Computed values

1. Ba(OH)2·H2O (space group Pm): r²SCAN+rVV10 formation energy -1.6 eV per atom [measured: Ba(OH)2(H2O) (phase not stated): formation enthalpy = -299 kcal/mol (298 K)]
2. AlRbSe2 (space group C2/c): r²SCAN+rVV10 formation energy -1.3 eV per atom